First-principles data

TiZrN (space group C2/m), (010) surface, 4.7 Å thick layer; HSE06 hybrid DFT; electron work function 3.22 eV
Co₃IrRu (space group Imm2), (010) surface, 5.3 Å thick layer; HISS (remark: doubtful); electron work function 4.47 eV
Al₃PdZr₂ (space group P6₃/mmc), (10-10) surface, 13.9 Å thick layer; GAM; electron work function 3.69 eV
In₂AgNi₂ (space group P-3m1), (0001) surface, 10.4 Å thick layer; HSE06 hybrid DFT; electron work function 4.15 eV
Ir2Pt, (010) film, about 12 Å thick, with Co for the outermost Ir; HSEsol (remark: doubtful); electron work function 4.85 eV
Pd₃Zr (space group I4/mmm), (100) surface, 5.9 Å thick layer; r2SCAN meta-GGA; electron work function 4.25 eV
Tl₂Pd (space group I4/mcm), (101) surface, 10.9 Å thick layer; HSE06 hybrid DFT; electron work function 3.87 eV
HfTaCN (space group R-3m), (11-20) surface, 7.9 Å film; vdW-DF2; electron work function 4.26 eV
Fe3Pt (space group P63/mmc), (10-10) surface, 11.2 Å film; r2SCAN meta-GGA; electron work function 4.78 eV
TiSc₄Sb₅, film, in (001) orientation,, roughly 14 Å in thickness, a {100} face of the cubic parent, outermost scandium substituted with zirconium; WC; electron work function 3.82 eV
ZnAuLaCa (space group F-43m), (110) surface, 7.7 Å thick layer; HSE06 hybrid DFT; electron work function 2.90 eV
Al₃NiY₃Ge₂ (space group P-62m), (10-10) surface, 6.0 Å thick layer; r2SCAN+rVV10; electron work function 3.40 eV
AlZn₂La₃ (space group P4/mmm), (110) surface, 10.4 Å thick layer; HISS+SOC; electron work function 2.99 eV
InSc₄GeC₂ (space group P-6m2), (11-20) surface, 6.6 Å thick layer; r2SCAN meta-GGA; electron work function 2.71 eV
W2N3, C substituting for N (3-fold site) in a sheet, 1 in 21; DFT-LDA (remark: doubtful); electron work function 7.22 eV
Sb₂Te₃ (diantimony tritelluride), Pb replacing Sb in a sheet, 25% Pb doping; optB86b-vdW; electron work function 5.23 eV